At the DFT-r2SCAN level, the (010) surface plane of Pb2S2SeSn (Cm) (6.4 Å slab) shows a conduction band minimum below the vacuum level of 3.8 eV. According to DFT-PBE, a (110) film of AlTi (~10 Å slab cut parallel to the {100} planes of the cubic parent structure) has a density of states within about 0.2 eV of the Fermi energy of 0.907 states/eV per atom. At the BLYP level, the (110) surface of HfTaC2 (P4/mmm) (9.1 Å film) shows a density of states within about 0.2 eV of the Fermi energy of 0.226 states/eV per atom. At the DFT-PBEsol level, the (111) surface plane of face-centered cubic Ru (4.4 Å slab) shows a density of states within about 0.2 eV of the Fermi energy of 1.400 states/eV per atom. At the DFT-PBEsol level, the point defect P_S in SSn2Te (R-3m) (1 out of 7) shows a substitution energy of 1.0 eV. At the DFT-HSE06 level, Ge4PdPt3Ti4 (P-43m) shows a theoretical largest eigenvalue gap in the neighborhood of the Fermi level of 1.367 eV and a theoretical HOMO-LUMO gap of 1.367 eV. At the DFT-PBE level, GaInN8Sc6 (Fmm2) shows a hole effective mass (harmonic mean over directions) of 0.397 mₑ and an E_mix (ref. GaSc3N4 and InSc3N4, both Pmm2) of -2.551 meV atom⁻¹. At the DFT-PBE level, N2NbTa (C2) shows a theoretical band gap of 0.5 eV. According to DFT-PBEsol, CoRuSb2Si2 (R3m) has a theoretical band gap of 0.0 eV. According to DFT-PBEsol, Hf6O16SnZr (Amm2) has an electron effective mass of 1.03 mₑ. At the DFT-PBEsol level, GaSb-I shows an atomic volume of 29 Å3/atom. At the DFT-PBEsol level, the (100) surface plane of Ag2NiSn (P4/nmm) (8.4 Å slab) shows a vacuum work function of 4.5 eV.